Calculated properties

SrZnSi2 [Cmcm]
functional: DFT (r2SCAN)
states at the Fermi level: 0.26 per eV per atom

CaAu4Zn2 [I4/mmm]
functional: DFT (r2SCAN)
bulk modulus: 106 GPa

K2CdU2Se6 [C2/m]
functional: hybrid DFT (HSE06)
calculated least direct gap: 2.26 eV

CeH2Cl [P-3m1]
functional: r2SCAN+rVV10
volume: 16.6 Å³ per atom

RbLiSrI4 [P21/m]
functional: r2SCAN+rVV10
quadrupole coupling size (Li): 0.025 MHz
highest NQR line (Li): 0.013 MHz
field gradient Vzz (Sr): 3.81 ×10²¹ V/m²
field gradient's asymmetry (Sr): 0.75
quadrupole coupling size (Sr): 28.1 MHz
highest NQR line (Sr): 4.47 MHz

NH4CoPO4·H2O [Pnma]
functional: r2SCAN+U+rVV10
net magnetic moment: 0.00 μB per atom

MnAlO(PO4) [P21/c]
functional: r2SCAN+U
mean electron effective mass: 0.53 electron masses

HoNi10Si2 [P4/nmm]
functional: DFT (r2SCAN)
unscreened plasma energy of free electrons: 2.57 eV
least unscreened plasma energy over polarisations: 2.25 eV
lowest plasmon: 15.83 eV
plasmonic quality −ε1/ε2 at 633 nm: 0.24
sunlight absorbed by an opaque piece: 36 %
daylight through a 10 nm film: 20 %

MnRhAl2 [P4/mmm]
functional: DFT (r2SCAN)
nearest neighbours (Rh–Al): 2.56 Å
nearest neighbours (Mn–Al): 2.64 Å

Ba2CaSe3 [Fddd]
functional: r2SCAN+rVV10
field gradient Vzz (Ca): 0.39 ×10²¹ V/m²
field gradient's asymmetry (Ca): 0.34
quadrupole coupling size (Ca): 0.384 MHz
highest NQR line (Ca): 0.081 MHz

MgSc2Se4 [I-42d]
functional: r2SCAN with spin–orbit coupling
valence spin splitting: 9 meV
valence spin splitting coefficient α: 0.24 eV Å
conduction spin splitting: 0.00 meV

MgIrGa [I212121]
functional: DFT (r2SCAN)
remark: metallic, and in good metals electrons carry most of the heat
bulk over shear modulus: 2.14
longitudinal sound speed: 4.76 km/s
transverse sound speed: 2.55 km/s
mean sound speed: 2.85 km/s
Debye temperature: 337 K
minimum lattice thermal conductivity: 0.87 W/(m K)

C34H26O4 [P-1]
functional: r2SCAN+rVV10
energy above hull: 226 meV/atom
cohesive energy: 5.29 eV/atom
density: 1.42 g/cm³

CaAg3Al3 [P21/m]
functional: DFT (r2SCAN)
states at the Fermi level: 0.31 per eV per atom

CaY3Se4 [Cmmm]
functional: DFT (r2SCAN)
reflectance (450 nm): 6 %
reflectance (550 nm): 34 %
reflectance (633 nm): 63 %
reflectance (650 nm): 66 %

Ca3Pd7Ge4 [C2/m]
functional: DFT (r2SCAN)
absorption of a small sphere in water (400 to 700 nm): 22 μm²/μm³
absorption of a small sphere in water (700 to 1350 nm): 5.6 μm²/μm³

Ba3Cu2Sb4 [C2/m]
functional: r2SCAN+rVV10
mean Bader charge (Ba): 1.28 e
mean Bader charge (Cu): -0.15 e
mean Bader charge (Sb): -0.88 e

CaCuIn2 [Cmcm]
functional: DFT (r2SCAN)
permittivity at 633 nm (ε1): -0.25
permittivity at 633 nm (ε2): 21

Tl2UF6 [Immm]
functional: r2SCAN+U
sizes of spin moments (with spin-orbit coupling, U): 1.60 μB
net spin moment (with spin-orbit coupling): 1.91 μB per formula unit

Tb11Pd4In9 [Cmmm]
functional: DFT (r2SCAN)
mean Bader basin volume (Tb): 19.2 Å³
mean Bader basin volume (Pd): 25.0 Å³
mean Bader basin volume (In): 31.0 Å³

TlOsOBr4 [C2/m]
functional: r2SCAN+rVV10
colour CIELAB (L*): 58
colour CIELAB (a*): -1
colour CIELAB (b*): 6
colour CIELAB (C*): 6

Ba2MgUSe5 [Cmc21]
functional: r2SCAN+rVV10
net magnetic moment: 0.00 μB per atom

Th3Si2 [P4/mbm]
functional: DFT (r2SCAN)
nearest neighbours (Si–Si): 2.50 Å
nearest neighbours (Th–Si): 3.10 Å

BaMgPdGa [R3m]
functional: DFT (r2SCAN)
states at the Fermi level: 0.71 per eV per atom

K2Cu2PaS4 [C2/m]
functional: DFT (r2SCAN)
net magnetic moment: 0.00 μB per atom

ordered TiI1.5Cl1.5 [Amm2]
functional: r2SCAN+U+rVV10 shifted to the HSE06 gap
refractive index at 589 nm (along a): 2.50
refractive index at 589 nm (along b): 2.27
refractive index at 589 nm (along c): 2.21

NdAuO3 [Pbcm]
functional: DFT (r2SCAN)
mean electron effective mass: 2.60 electron masses

C16H14O5 [P-1]
functional: r2SCAN+rVV10
electron density of states mass: 3.8 m_e
effective density of conduction states at 300 K: 1.8e+20 per cm³
distance to the next conduction band: 0.20 eV
hole mass: 6.4 m_e
hole density of states mass: 6.4 m_e
effective density of valence states at 300 K: 4e+20 per cm³

CaMg2Ga6 [P6/mmm]
functional: DFT (r2SCAN)
permittivity at 633 nm (ε1): -1.2
permittivity at 633 nm (ε2): 31

Fe5AlSi4 [P4/mmm]
functional: DFT (r2SCAN)
bulk modulus: 258 GPa

Bi2Ti3(PO4)6 [R3]
functional: hybrid DFT (HSE06)
calculated least direct gap: 4.12 eV
calculated band gap with spin-orbit coupling: 4.02 eV
calculated least direct gap with spin-orbit coupling: 4.08 eV

KNa2SbBr6 [R3]
functional: r2SCAN+rVV10
distance to the next valence band: 0.71 eV